DFT results

We ran r²SCAN on the GaRhVTi (110) surface [F-43m] (10.8 Å film) and found that its calculated band gap Eg is 0.00 eV.

When a neutral Mo vacancy (next to 7 Mo and 7 Nb) in Nb3Mo4 [R3m] (28-atom cell, Mo-rich) is calculated with SevenNet-l3i5 (machine-learned potential), the E_form is 3.26 eV.

We ran HSE06 on ZnHg2Te3 [I-4m2] and found that its cell length a is 4.536 angstrom, its lattice parameter c is 19.32 angstrom, its theoretical density is 7.096 g/cm^3, its average distance from each atom to its closest neighbor is 2.759 angstrom and its shortest nearest-neighbor distance is 2.691 angstrom.

When GaZnNi2Sc4 [R-3m] is calculated with PET-OMat-S (machine-learned potential), the second-order elastic constant C44 is 31.37 GPa, the ν (Hill average) is 0.332, the polycrystalline longitudinal sound velocity is 5.115 km s⁻¹, the shear sound speed (polycrystalline) is 2.563 km s⁻¹ and the Debye temperature derived from elastic moduli is 330.6 K.

When a substitutional Cr impurity at the Ta site in tantalum pentoxide (Ta2O5) [Pmmn] (6.25% Cr) is calculated with HSE06, the calculated maximum gap around the Fermi energy is 2.363 eV, the calculated E_gap (HOMO-LUMO) is 2.363 eV and the total spin magnetic moment of the cell is 1 Bohr magnetons. When undoped Ta2O5 (orthorhombic) is measured, the band gap is 4.1 eV.

We ran MS0 on Mg2Pd9Au [P4/mmm] and found that its mean density of states in a window of roughly ±0.4 eV centred on EF is 0.837 states/eV per atom.

We ran r²SCAN on a neutral Rh vacancy in MgRhPdGa [F-43m] (32-atom cell) and found that its average nearest-neighbor outward relaxation at the defect site is -0.056 angstrom and its largest atomic shift in the host crystal is 0.135 angstrom.

When Sr substituting for In in rock-salt InSe [Fm-3m] (1 in 16) is calculated with r²SCAN+SOC, the mean density of states in a window of roughly ±0.4 eV centred on EF is 0.418 states/eV per atom.

We ran PBEsol on Sn substituting for C in MnCO3 [P2/c] (1 in 6) (remark: not the ground state) and found that its substitutional energy is 1.32 eV.

We ran PBEsol on neutral antisite Co on the Pt sublattice in Pt2CoCr [P4/mmm] (32-atom cell) (remark: doubtful) and found that its average nearest-neighbor outward relaxation at the defect site is -0.050 angstrom and its largest atomic shift in the host crystal is 0.058 angstrom.

When a substitutional Se impurity at the O site in TaLaBa2O6 [R-3] (1 in 18) is calculated with r²SCAN+D3(BJ)-ATM, the substitutional energy is 3.51 eV.

We ran WC on InAu2Th [Fm-3m] and found that its calculated band gap Eg is 0.00 eV.

We ran r²SCAN on TiCrAgS4 [P2] and found that its cell length a is 5.994 angstrom, its cell length b is 6.937 angstrom and its lattice parameter c is 6.458 angstrom.

We ran PBEsol on the Rh5Ti4Sc (110) surface [P4/mmm] (8.4 Å film) and found that its mean density of states in a window of roughly ±0.2 eV centred on EF is 0.829 states/eV per atom.

When neutral antisite Sc on the Fe sublattice in Al8Fe4Sc [I4/mmm] (26-atom cell) is calculated with HISS, the mean density of states in a window of roughly ±0.4 eV centred on EF is 0.284 states/eV per atom, the spin polarization near EF is -19.25 %, the total spin magnetic moment of the cell is 14.96 Bohr magnetons and the max. atomic spin moment ms is 2.641 Bohr magnetons.

When NpSi [Cmcm] is calculated with PBEsol, the ΔHf is -0.30 eV atom⁻¹.

When the CoIrHfSc (110) surface [F-43m] (6.7 Å film) is calculated with HSE06, the net spin moment is 0.15 μB per atom.

When Zn3CdS2Te2 [Pm] is calculated with HSE06, the cell length a is 7.219 angstrom, the cell length b is 4.174 angstrom and the lattice parameter c is 7.250 angstrom.

We ran optB86b-vdW on Sn substituting for Bi (site 2 of 2) in IrBi2O6 [Pc] (25% Sn) and found that its mean density of states in a window of roughly ±0.4 eV centred on EF is 0.429 states/eV per atom.

We ran r²SCAN on the Cu2TlCsCl4 (100) surface [I222] (14.7 Å film) and found that its specific surface energy is 0.14 J/m².

We ran PBEsol on Pd2SeS [P4_2] and found that its mean density of states in a window of roughly ±0.4 eV centred on EF is 0.383 states/eV per atom and its energy of mixing ΔE_mix (reference states: PdSe and PdS, both in space group P42/m) is 24.91 meV per atom.

When the Al4Ca (100) surface [I4/mmm] (4.3 Å film) is calculated with PBEsol+D4, the work function is 3.98 eV.

We ran PBEsol on a substitutional W impurity at the Hf site (site 3 of 3) in Ti3Hf3C2N4 [P3m1] (1 in 12) and found that its substitutional energy is 2.40 eV.

We ran N12 on Ta4Nb3N7 [P-6m2] and found that its calculated E_gap (HOMO-LUMO) is 0.000 eV.